Calculated properties

[r²SCAN] thoreaulite (SnTa2O6), (100) facet, outermost layer a half-occupied layer of Sn, subsurface O: surface energy σ = 0.47 J m-2
[r2SCAN with HSE06 band edges] YAl7N8 (Cm), Al vacancy, site 4b at 0.35 0.25 0.18 (remark: further charges may be stable): zero-phonon line for hole capture in charge state -2 = 2.29 eV, lattice relaxation energy for hole capture by the -2 charge state = 1.30 eV, mean energy of the phonons coupled to hole capture by a centre of charge -2 = 19 meV, HR factor S, lower limit (h⁺ capture, charge state -2) = 68.0, classical hole capture barrier from the configuration coordinate diagram (initial charge -2) = 0.19 eV, emission peak energy for radiative hole capture in charge state -2 = 0.99 eV
[r2SCAN with HSE06 band edges] β-NaFeO2-type CdGeN2, O_N center, 4a site (0.05, 0.59, 0.34), in equilibrium with the host's decomposition products: energy of formation for net charge +1 with the electron chemical potential at the VBM = -1.79 eV, energy of formation for net charge 0 with the electron chemical potential at the VBM = 0.46 eV
[r2SCAN+rVV10 with HSE06 band edges] Cu2Ga2Te3S (C2), Cu_Ga center: unpaired-spin count for q = -1 = 1, unpaired-spin count for q = -2 = 0.00
[r2SCAN with HSE06 band edges] Sr5Ge2N6 (C2/c), N on Ge's site: unpaired-spin count for q = +1 = 0.00, unpaired-spin count for q = 0 = 1, unpaired-spin count for q = -1 = 0.00
[r2SCAN+rVV10 with HSE06 band edges] WOF4 (I4), V_O center (remark: further charges may be stable): photoluminescence linewidth at 300 K for recombination of a valence-band hole with the defect in charge state +1 = 0.81 eV
[r2SCAN+U] La2MgVO6(11-20) slab (R-3), outermost layer O, subsurface O and O: change in distance of the outermost O atoms from the slab midplane on relaxation = -0.27 angstrom
[r²SCAN] monoclinic HfO2, Ti_Hf–Al_Hf complex: minimum energy found with respect to the nearest pair for charge -1 and defect–defect distance 4.54 Å = 0.10 eV